Formula	Space group	System	Functional	Remark	Result
w-AlN	-	diffusion of aluminum-site beryllium via aluminum vacancies, path: the lowest for long-range travel within one plane, charge -4	r²SCAN	the pair may not be bound; a rival form or path lies close; not checked against measurements	minimum eigenvalue of ΔP<sub>ij</sub> = P<sub>ij</sub>(saddle) − ⟨P<sub>ij</sub>(ground state)⟩, averaged over orientations, P being the elastic dipole tensor (positive for expansion) -10.6 eV; intermediate principal component of the activation elastic dipole, saddle point minus orientation-averaged ground state (positive if it expands the crystal) 5.2 eV; ΔP<sub>max</sub>, largest principal elastic dipole of the transition state after subtracting the orientation-averaged ground-state dipole (positive for dilatation of the crystal) 5.6 eV
bond scission of adsorbed HCN that gives CN* and H* on ruthenium (10-11)	-	-	RPBE//rev-vdW-DF2	-	activation energy from the adsorbed reactant 0.50 eV; transition-state energy referenced to the vapor-phase reactant -1.09 eV
rhombohedral LaAlO<sub>3</sub>	R-3c, no. 167	copper at the aluminum position (Cu<sub>Al</sub>), minimum-energy configuration at every charge state	DD-r²SCAN	rough, as the host's stress is far from linear; the supercell may bias an open shell's anisotropy; not checked against measurements	P<sub>min</sub> (q = 0), lowest principal value of the elastic dipole tensor P<sub>ij</sub> (P > 0 for expansion) 3.3 eV; intermediate eigenvalue of the elastic dipole tensor in charge state 0 (positive for lattice expansion) 4.5 eV; maximum eigenvalue of the elastic dipole tensor P<sub>ij</sub> for q = 0 (positive = expansive) 4.5 eV
(001)-oriented freestanding β-Ga<sub>2</sub>O<sub>3</sub> (C2/m) film 6 cation layers thick	-	hkl for a 12.2 × 3.0 × 5.8 Å cell, 2×1 in-plane cell, +5 H<sub>2</sub>O per face per 37 Å²	PBEsol on r²SCAN+rVV10 geometries	not checked against measurements; some molecules are loosely bound and turn easily; sensitive to the arrangement of H	magnitude of the vacuum potential step across the slab 0.00 eV
product complex of the gas-phase reaction Si(CH3)3(N(CH3)2) + HOSiH2OSiH2OH → Si(CH3)3(OSiH2OSiH2OH) + HN(CH3)2	-	singlet; path: proton relay through the neighboring OH; second reactant: a molecular model of a pair of neighbouring silanols; surface modeled: silica	ωB97M-V//ωB97X-D3(BJ)	not checked against measurements	relative enthalpy ΔH at 298 K (isolated reactants taken as zero) -123.5 kJ/mol
hydroxylated monoclinic HfO2(-111), with 2.3 terminal OH and 2.3 bridging OH per nm²	-	surface Hf atom (bonded to 6 O, and to N of the adsorbate; 1.8 Å below the adsorbate-free surface's top heavy atom; one of 2 alike) beside the adsorbed product of the step O-H* + Mo(NtBu)2(NMe2)2 → O-Mo(NtBu)2(NMe2)* + HNMe2, coverage 0.76 per nm²	r²SCAN ΔSCF on r²SCAN+rVV10 geometries	its lab check passed, but had no case like this; its calibration, in a metal, may not carry over; the product may have lower forms; less sure for a transition metal in a compound	BE(Hf 4f7/2) relative to E<sub>vac</sub> of the surface prior to adsorption (single-line experimental calibration) 21.35 eV
oxygen vacancy in amorphous Ga–Zn–O (Ga:Zn = 2:1)	-	mean value for 7 oxygen sites, each 3-fold coordinated by gallium	HSE	a learned potential made the glass; not checked against measurements; in r2SCAN it would probably ionise first at most sites; a larger cell would probably lower r2SCAN's barrier at some sites	lowest single-hop migration barrier of the vacancy in charge state 0 1.68 eV
interstitial O in amorphous InGaZnO4 of low density (5.24 g/cm³)	-	at a site where it rests at charge 0 as a peroxide ion, with O bonded to Ga at 1.94 Å, Ga at 1.97 Å, and O bonded to Zn at 1.97 Å, In at 2.34 Å, Fermi level at the conduction band minimum, against ½O2	r²SCAN	a learned potential made the glass; not checked against measurements, and a related check on crystals missed; one site in one model; includes a lasting rearrangement of the glass	formation energy in charge state -2 -0.75 eV
amorphous oxide with a metal composition of In:Ga:Zn = 2:3:1	-	O atom (bonded to 2 In and 1 Ga; 2.66 Å from the defect) at interstitial H (charge -1; as a hydroxyl; nearest metals Zn at 2.4 Å, In at 2.5 Å, In at 2.5 Å, In at 2.6 Å and In at 2.9 Å)	r²SCAN	not checked against measurements; a learned potential made the glass; metals trap two of the electrons, and in HSE06 such forms are almost never as stable as charge +1; includes a lasting rearrangement of the glass; without the cell's charged background, about 0.2 eV higher per unit of positive charge; with the core hole its sign may differ	initial-state chemical shift of the O 1s binding energy from its mean in the defect-free film -0.43 eV; change in the atom's initial-state O 1s binding energy on introducing the defect -0.37 eV
hexagonal La<sub>2</sub>O<sub>3</sub>	P-3m1, no. 164	carbon at the lanthanum position (C<sub>La</sub>), charge +1, on the O site with 4 La at 2.37 to 2.45 Å, atom: O with 5 La at 2.42 to 2.87 Å, 3.5 Å from the defect	HSE06 ΔSCF on r²SCAN geometries	such values missed their lab check	O 1s core-level shift relative to the same site in the perfect crystal -0.11 eV; ΔE<sub>B</sub>(O 1s) relative to the perfect-crystal O site average -0.38 eV
HfO<sub>2</sub>:Ca (3.12 cat%) in the monoclinic P21/c phase with compensating V_O on 1.56% of sites	-	0 GPa, Hf<sub>31</sub>CaO<sub>63</sub> quasirandom supercell, single configuration	r²SCAN+rVV10	-	calculated density 9.917 g/cc; effective polar phonon frequency 343 1/cm
CH<sub>2</sub>NC* → CH<sub>2</sub>* + CN* over Ni-terminated δ-Ni<sub>2</sub>Si (100) (b < a < c)	-	-	harmonic transition-state theory on optB88-vdW//rev-vdW-DF2	the same calculation in rev-vdW-DF2 missed its lab check on barriers	log10 k<sub>fwd</sub> (s⁻¹) at 200 °C 4.8; log10 k<sub>fwd</sub> (s⁻¹) at 300 °C 6.2; log10 k<sub>fwd</sub> (s⁻¹) at 400 °C 7.1; log10 of the reverse rate coefficient in s⁻¹ per surface site at 300 °C, for unit coverages of the reacting species 2.9
reaction Ni(PF<sub>3</sub>)<sub>4</sub>(g) + 2 SiH<sub>2</sub>Cl<sub>2</sub>(g) → NiSi<sub>2</sub>(s) + 4 PF<sub>3</sub>(g) + 4 HCl(g)	-	-	optB88-vdW//rev-vdW-DF2	this method missed its lab check, putting depositions too far uphill	ΔE<sub>elec</sub> of reaction 4.07 eV; Gibbs free energy of reaction at 200 °C and 1 bar partial pressure of each gas 0.40 eV; Gibbs free energy of reaction at 300 °C and 1 bar partial pressure of each gas -0.30 eV; Gibbs free energy of reaction at 400 °C and 1 bar partial pressure of each gas -0.98 eV
P21/c monoclinic Hf<sub>0.5</sub>Zr<sub>0.5</sub>O<sub>2</sub> with cation-site Al (12.5%) and anion-site F (6.25%)	-	0 GPa, Hf<sub>14</sub>Zr<sub>14</sub>Al<sub>4</sub>O<sub>60</sub>F<sub>4</sub> quasirandom supercell, single configuration	HSE	not checked against measurements	calculated E<sub>gap</sub> (counting any defect levels) 5.65 eV
H-Si(111) surface with each top Si atom singly terminated	-	etch step (*Si)3Si• + CH3F(g) → (*Si)3SiF + CH3(g) (the dangling bond taking F from CH3F), in-plane cell area of 1.15 nm²	transition-state theory on HSE06-D3(BJ)//r²SCAN+rVV10 with a ωB97M-V cluster correction	r2SCAN+rVV10 missed its lab check on barriers; semilocal DFT tends to lower or remove radicals' barriers	log base 10 of the number of barrier crossings per second per open site from the gas at 25 °C and 1 Torr -10.1; log base 10 of the number of barrier crossings per second per open site from the gas at 250 °C and 1 Torr -3.8; log base 10 of the number of barrier crossings per second per open site from the gas at 600 °C and 1 Torr -0.2; decadic logarithm of the barrier-crossing rate constant in s⁻¹ from the adsorbed state at 25 °C -2.9
hydrogen interstitial (H_i) in a-In-Ga-Zn-O with In:Ga:Zn = 4:1:1	-	mean over samples, Fermi level at the conduction band minimum, against ½H<sub>2</sub>	r²SCAN	a learned potential made the glass; the activation energy is too high, to judge by measurements	E<sub>f</sub> + E<sub>m</sub> (lowest formation energy, long-range migration barrier), q = +1 -0.21 eV